Calculated properties

At the LAK on r2SCAN geometries level, an In atom (bonded to 5 O at 2.04 to 2.33 Å) in amorphous InGaZnO4 (defect-free, quenched sample 3) (remark: such values missed their lab check, which had only other elements; a learned potential made the glass; the sign means little, as η is near 1) shows a ¹¹⁵In quadrupole coupling C_Q (eQV_zz/h) of 232 MHz. At the LAK on r2SCAN geometries level, an In atom (bonded to 5 O; 3.25 Å from the defect) at interstitial H (charge -1; as a hydroxyl; nearest metals Zn at 2.3 Å, Zn at 2.4 Å, In at 2.5 Å, In at 2.7 Å and In at 3.3 Å) in amorphous 2:1:2 indium-gallium-zinc oxide (remark: such values missed their lab check, which had only other elements; a learned potential made the glass; metals trap two of the electrons, and in HSE06 such forms are almost never as stable as charge +1; includes a lasting rearrangement of the glass) shows a ¹¹⁵In quadrupole coupling C_Q (eQV_zz/h) of -178 MHz. At the LAK on r2SCAN geometries level, an In atom (bonded to 5 O at 2.10 to 2.16 Å) in amorphous 4:2:3 indium-gallium-zinc oxide (melt-quench model no. 6, without defects) (remark: such values missed their lab check, which had only other elements; a learned potential made the glass; the sign means little, as η is near 1) shows a ¹¹⁵In quadrupole coupling C_Q (eQV_zz/h) of -114 MHz. According to LAK on r2SCAN geometries, an In atom (bonded to 4 O at 2.05 to 2.15 Å) in amorphous 3:1:2 indium-gallium-zinc oxide (melt-quench model no. 1, without defects) (remark: such values missed their lab check, which had only other elements; a learned potential made the glass; the sign means little, as η is near 1) has a ¹¹⁵In quadrupole coupling C_Q (eQV_zz/h) of 260 MHz. At the r2SCAN with semicore states level, an In atom (bonded to 6 O at 2.08 to 2.25 Å) in amorphous 1:3:2 indium-gallium-zinc oxide (melt-quench model no. 7, without defects) (remark: such values missed their lab check, which had only other elements; a learned potential made the glass) shows a ¹¹⁵In quadrupole coupling C_Q (eQV_zz/h) of 204 MHz. According to HSE06 on r2SCAN geometries, an In atom (bonded to 5 O at 2.08 to 2.27 Å) in amorphous In-Ga-Zn oxide (In:Ga:Zn = 10:1:1) (defect-free, quenched sample 2) (remark: such values missed their lab check, which had only other elements; a learned potential made the glass) has a ¹¹⁵In quadrupole coupling C_Q (eQV_zz/h) of 120 MHz. According to LAK on r2SCAN geometries, an In atom (bonded to 5 O; to 6 O without the defect; 2.31 Å from the defect) at an O vacancy (charge +2; the missing O was bonded to 3 In and 1 Ga; nearest metals In at 2.3 Å, In at 2.3 Å, Ga at 2.5 Å, In at 2.6 Å and In at 3.4 Å) in amorphous In-Ga-Zn oxide (In:Ga:Zn = 5:1:3) (remark: such values missed their lab check, which had only other elements; a learned potential made the glass) has a ¹¹⁵In quadrupole coupling C_Q (eQV_zz/h) of 113 MHz. At the r2SCAN level, an In atom (bonded to 4 O; to 5 O without the defect; 2.16 Å from the defect) at an O vacancy (charge 0; the missing O was bonded to 2 In and 1 Zn; nearest metals In at 1.3 Å, In at 2.2 Å, Zn at 2.8 Å, Ga at 3.2 Å and In at 3.5 Å) in amorphous In-Ga-Zn oxide (In:Ga:Zn = 3:1:1) (remark: such values missed their lab check, which had only other elements; a learned potential made the glass; includes a lasting rearrangement of the glass; the sign means little, as η is near 1) shows a ¹¹⁵In quadrupole coupling C_Q (eQV_zz/h) of 272 MHz and an electric field gradient asymmetry parameter of 0.99. At the r2SCAN level, an In atom (bonded to 6 O; 2.81 Å from the defect) at interstitial H (charge +1; as a hydroxyl; nearest metals Zn at 2.4 Å, Zn at 2.6 Å, In at 2.6 Å, In at 2.8 Å and In at 3.0 Å) in amorphous InZnO_x (In/Zn = 1/1) (remark: such values missed their lab check, which had only other elements; a learned potential made the glass) shows a ¹¹⁵In quadrupole coupling C_Q (eQV_zz/h) of -150 MHz and an electric field gradient asymmetry parameter of 0.49. At the LAK on r2SCAN geometries level, an In atom (bonded to 5 O; 3.35 Å from the defect) at an O vacancy holding two H (charge 0; as two H on metals; the missing O was bonded to 4 In; nearest metals In at 2.0 Å, In at 2.1 Å, In at 2.9 Å, In at 3.2 Å and In at 3.6 Å) in amorphous In2O3 (remark: such values missed their lab check, which had only other elements; a learned potential made the glass; the structure isn't a minimum in HSE06) shows a ¹¹⁵In quadrupole coupling C_Q (eQV_zz/h) of 237 MHz. According to r2SCAN, an In atom (bonded to 5 O at 2.05 to 2.22 Å) in amorphous InGaO_x (In/Ga = 1/1) (melt-quench model no. 4, without defects) (remark: such values missed their lab check, which had only other elements; a learned potential made the glass) has a ¹¹⁵In quadrupole coupling C_Q (eQV_zz/h) of 237 MHz and an electric field gradient asymmetry parameter of 0.24. According to r2SCAN, an In atom (bonded to 5 O; 2.54 Å from the defect) at an O vacancy holding two H (charge +2; as one H on metal and a hydroxyl; the missing O was bonded to 3 In and 1 Zn; nearest metals Zn at 2.1 Å, In at 2.1 Å, In at 2.2 Å, In at 2.7 Å and Zn at 2.8 Å) in amorphous InZnO_x (In/Zn = 1/3) (remark: such values missed their lab check, which had only other elements; a learned potential made the glass) has a ¹¹⁵In quadrupole coupling C_Q (eQV_zz/h) of 144 MHz and an electric field gradient asymmetry parameter of 0.60.